hexagonal PtS (platinum(II) sulfide) [#186] | HSE06 (remark: doubtful: it includes the strain energy of another functional's geometry) | energy relative to the P42/mmc phase: 669.9 meV atom⁻¹
cubic intermetallic NiFe [#221] | EAM (force field) | energy relative to the P42/mmc phase: -3.86 meV atom⁻¹